First-principles data

Y8ZnTe4Se3 (R-3m) | r²SCAN+rVV10 | interband ε_2 at 3 eV 4.8 | interband ε_2 at 5 eV 8.1
YPd2Ag (Fm-3m) | r²SCAN | interband ε_2 at 3 eV 10 | interband ε_2 at 5 eV 6.9
Mg2InBi2 (P4/mbm) | r²SCAN+rVV10 | interband ε_2 at 3 eV 16 | interband ε_2 at 5 eV 3.8
Ca2InN (Cmcm) | r²SCAN | interband ε_2 at 0.5 eV 18 | interband ε_2 at 0.75 eV 36 | interband ε_2 at 1 eV 10 | interband ε_2 at 1.25 eV 6.4 | interband ε_2 at 1.5 eV 5.5 | interband ε_2 at 2 eV 10
SrCa2Pd6Pt3 (R-3m) | r²SCAN | interband ε_2 at 0.5 eV 62 | interband ε_2 at 0.75 eV 55 | interband ε_2 at 1 eV 50 | interband ε_2 at 1.25 eV 36 | interband ε_2 at 1.5 eV 25 | interband ε_2 at 2 eV 20
Pd6Cu3Ag2 (R-3m) | r²SCAN | interband ε_2 at 3 eV 9.7 | interband ε_2 at 5 eV 5.3
NiAuGa (Cmcm) | r²SCAN | interband ε_2 at 0.5 eV 50 | interband ε_2 at 0.75 eV 44 | interband ε_2 at 1 eV 55 | interband ε_2 at 1.25 eV 22 | interband ε_2 at 1.5 eV 17 | interband ε_2 at 2 eV 14
In3Ga4Sn2 (P-1) | r²SCAN | interband ε_2 at 0.5 eV 191 | interband ε_2 at 0.75 eV 117 | interband ε_2 at 1 eV 86 | interband ε_2 at 1.25 eV 62 | interband ε_2 at 1.5 eV 45 | interband ε_2 at 2 eV 26
Cu12Zn3Ga (P4/mmm) | r²SCAN | interband ε_2 at 0.5 eV 64 | interband ε_2 at 0.75 eV 19 | interband ε_2 at 1 eV 7.9 | interband ε_2 at 1.25 eV 4.2 | interband ε_2 at 1.5 eV 2.7 | interband ε_2 at 2 eV 3.6
Ca3Cu2Ga4 (C2/m) | r²SCAN | interband ε_2 at 0.5 eV 53 | interband ε_2 at 0.75 eV 35 | interband ε_2 at 1 eV 26 | interband ε_2 at 1.25 eV 36 | interband ε_2 at 1.5 eV 25 | interband ε_2 at 2 eV 18
Bi-IV (Cmce) | r²SCAN+rVV10 | interband ε_2 at 3 eV 14 | interband ε_2 at 5 eV 2.9
Ta3C2P (P63/mmc) | r²SCAN | interband ε_2 at 0.5 eV 90 | interband ε_2 at 0.75 eV 62 | interband ε_2 at 1 eV 49 | interband ε_2 at 1.25 eV 41 | interband ε_2 at 1.5 eV 41 | interband ε_2 at 2 eV 30